Calculated properties

LDA+SOC predicts that WSSe in P-6m2, No. 187 ((0001) plane strained biaxially by -1%) has a hole effective mass (harmonic mean over directions) of 0.572 m₀.